Computed values

GeTa [P2₁3, cubic]; r2SCAN; V/N 16.7 Å3/atom
CsCl-type ruthenium monosilicide [Pm-3m, cubic]; r2SCAN; ρ_calc 8.67 g cm⁻³; E_hull (compound itself excluded from the hull) 10 meV per atom; atomization energy per atom 6.13 eV/atom; DOS(E_F) 0.12 per eV per atom; vs experiment: density 8.5 g/cm³ (β, B2)